With PBE+D3, we obtain for the (111) face of antifluorite sodium sulphide (film 3.8 angstroms in thickness) (remark: doubtful: it includes the strain energy of another functional's geometry) a surface energy γ of 0.44 J/m².